First-principles data

Formula; Symmetry; System; Theory; Remark; Result
the gas-phase ion-pair formation e⁻ + GeMe3(NMe2) → GeMe3⁻ + NMe2⁺ (rearranged) + e⁻; -; -; CCSD(T)//ωB97X-D3(BJ); not checked against measurements; thermochemical onset at 0 K 7.84 eV
α-cristobalite SiO2(101) with 4.9 × 10¹⁴ NH2 cm⁻²; -; "etch step (*O)SiF3 + HF(g) + NH3(g) → *OH + NH3(g) + SiF4(g) (HF breaking the last Si-O back bond, with NH3 as the proton's relay; once the site has reacted with 2 HF), lateral cell size: 1.63 nm²"; RPBE//r²SCAN+rVV10; "not checked against measurements; the surface is metastable, as it has a lower form"; "coadsorption energy E_coads of both reactant molecules (negative = bound) -0.61 eV; E(separated products) − E(separated reactants) -0.17 eV; E(separated products) − E(separated reactants) at the best site found -0.45 eV; adsorbed product complex energy with respect to the isolated reactants -0.33 eV"
low-density a-InGaZnO4 (ρ = 5.24 g/cm³); -; "O atom (of a hydroxyl; neighbours Zn at 1.91 Å (which has 3 O), Zn at 1.95 Å (4 O); H at 0.968 Å; 0.97 Å from the defect) at interstitial H (charge +1; as a hydroxyl; nearest metals Zn at 2.5 Å, Zn at 2.6 Å, Ga at 3.3 Å, Zn at 3.4 Å and In at 3.4 Å)"; r2SCAN; "not checked against measurements; a learned potential made the glass; includes a lasting rearrangement of the glass; without the cell's charged background, about 0.2 eV higher per unit of positive charge; with the core hole its sign may differ"; "initial-state O 1s core-level shift (CLS) from the mean O binding energy in the defect-free film 0.01 eV; initial-state ΔBE(O 1s) vs. the same atom without the defect 0.68 eV"
argutite (germanium dioxide); -; cobalt incorporated on the germanium sublattice, charge -2, spin 3/2, about D2h symmetry, nucleus: O with 3 Ge at 1.87 to 1.90 Å, 4.46 Å from the atom with the most spin, mean of 8 alike; PBEsol on HSE06 geometries; -; "isotropic part of the ¹⁷O hyperfine tensor -0.87 MHz; axial component of the ¹⁷O hyperfine tensor, (A∥ − A_iso)/2 -0.27 MHz; e²qQ/h for ¹⁷O 7.84 MHz; net unpaired spin inside the atomic Voronoi polyhedron 0.003 electrons"
intermetallic Ru2Al3; I4/mmm; rhenium incorporated on the aluminum sublattice, lowest-energy inequivalent site, rich limits bounded by the elemental phases or spontaneous vacancy formation, competing compounds not considered; r2SCAN; not checked against measurements; "defect formation energy of dissolved Re, Ru-rich chemical potentials, bulk Re reference 0.46 eV; defect formation energy of dissolved Re, Al-rich chemical potentials, bulk Re reference 1.73 eV"
wurtzite aluminum nitride; P63mc; zinc incorporated on the aluminum sublattice, charge 0, spin 1/2, about C3v symmetry, nucleus: Al with 4 N at 1.85 to 1.91 Å, 3.76 Å from the atom with the most spin, mean of 6 alike; HSE06; -; "²⁷Al quadrupolar coupling constant -3.20 MHz; asymmetry parameter of the electric-field-gradient (EFG) tensor 0.87; net unpaired spin inside the atomic Voronoi polyhedron -0.001 electrons"
beta-Ga2O3; C2/m; Ca on Ga's site next to Si on Ga's site, in its lowest form at each charge; HSE06; "the supercell may bias an open shell's anisotropy; not checked against measurements"; "hydrostatic strain-induced shift in formation energy for charge state q = +1 at ΔV/V = -1.5%, with EF at the valence band maximum 142 meV; hydrostatic strain-induced shift in formation energy for charge state q = +1 at ΔV/V = +1.5%, with EF at the valence band maximum -151 meV; change in defect formation energy at -2% biaxial strain in the (001) plane for charge state +1, with the Fermi level at the VBM 322 meV; change in defect formation energy at +2% biaxial strain in the (001) plane for charge state +1, with the Fermi level at the VBM -267 meV; ΔEf (q = +1, EF = E_VBM) at -1% strain under uniaxial stress along [100] 51 meV; ΔEf (q = +1, EF = E_VBM) at +1% strain under uniaxial stress along [100] -50 meV"
bare monoclinic ZrO2(-111); -; Si atom (bonded to 2 H and 2 N, and to O of the surface) of intact adsorbed SiH2(NEt2)2, coverage 0.75 per nm²; HSE06 ΔSCF on r²SCAN+rVV10 geometries; not checked against measurements; silicon 2p3/2 core-level binding-energy shift relative to gas-phase BDEAS Si bonded to 2 H and 2 N -0.01 eV